First-principles data

## SiMe4 adsorbed on bare rutile SnO2(110), coverage 0.78 per nm², intact
RPBE-D3//r²SCAN+rVV10 results
remark: not checked against measurements; depends on the slab's thickness
adsorption energy (negative if bound): -0.81 eV

## amorphous indium gallium zinc oxide with an atomic ratio of In:Ga:Zn = 3:2:1, O atom (bonded to 3 In and 1 Zn at 1.96 to 2.22 Å), pristine, quenched model 5
LAK on r²SCAN geometries results
remark: such values missed their lab check; a learned potential made the glass
quadrupole coupling C_Q of ¹⁷O: 1.69 MHz